According to PBE+D3(BJ), CSSiZn [R3m] has a bulk modulus B of 69 GPa.
At the SevenNet-0 (machine-learned potential) level, Cs2NiPd2Se4 [Fmmm] shows a bulk modulus B of 15 GPa.